At the r2SCAN level, Na2MgSn (P63/mmc) shows a per-axis rms displacement of Na atoms from equilibrium at 0 K of 0.077 Å, a per-axis rms displacement of Mg atoms from equilibrium at 0 K of 0.067 Å and a per-axis rms displacement of Sn atoms from equilibrium at 0 K of 0.043 Å.
According to r2SCAN+rVV10, SrYAgSe3 (P21/m) (absolute temperature 600 K) has a median mean free path of heat-carrying phonons of 11 nm, a median group speed of heat-conducting phonon modes of 1.9 km/s and a thermal-conductivity-weighted median phonon lifetime of 5.7 ps.
At the r2SCAN+rVV10 and r2SCAN level, Sr2CaP4 (Fdd2) (remark: signs depend on the cell's orientation) shows a piezoelectric tensor component e15 of 0.11 C/m2, a piezoelectric tensor component e24 of 0.07 C/m2, a piezoelectric tensor component e31 of 0.09 C/m2, a piezoelectric tensor component e32 of 0.09 C/m2 and a piezoelectric tensor component e33 of -0.04 C/m2.
At the r2SCAN level, L10 MnIr shows a Fermi-level DOS including spin-orbit effects of 0.46 per eV per atom and a binding energy per atom relative to free atoms (SOC included) of 5.28 eV per atom.